Calculated properties

Q: What does HSE06 fit to orders give for Y2MnFeO6 (#14) (transition: Curie)?
A: The mean-field Curie temperature by the fit to orders in HSE06 is 331 K, the Curie-Weiss temperature by the fit to orders in HSE06 is -370 K, the magnon bandwidth by the fit to orders in HSE06 is 46 meV and the spin-wave stiffness by the fit to orders in HSE06 is 563 meV Å².

Q: What does HSE06 fit to orders give for vanadium dioxide (#5) (transition: Curie)?
A: The mean-field Curie temperature by the fit to orders in HSE06 is 77 K, the Curie-Weiss temperature by the fit to orders in HSE06 is 76 K, the magnon bandwidth by the fit to orders in HSE06 is 73 meV and the spin-wave stiffness by the fit to orders in HSE06 is 34 meV Å².
In the lab, VO2 (rutile, P42/mnm) shows a Curie-Weiss temperature of -720 K (magnetic susceptibility).

Q: What does HSE06 fit to orders give for NiMnIn2O6 (P21/c) (transition: Curie)?
A: The mean-field Curie temperature by the fit to orders in HSE06 is 110 K, the Curie-Weiss temperature by the fit to orders in HSE06 is 103 K, the magnon bandwidth by the fit to orders in HSE06 is 52 meV and the spin-wave stiffness by the fit to orders in HSE06 is 43 meV Å².